Computed values

Compound	Symmetry	System	Theory	Heat of solution of Ru on Co's site [eV]	Heat of solution of Ru on Co's site at saturation [eV]	Change of volume by one atom of Ru on Co's site [Å³]
Mn3Co8Si5	Pm-3m	Ru as a dilute alloying solute	r2SCAN	-0.40	0.53	4.5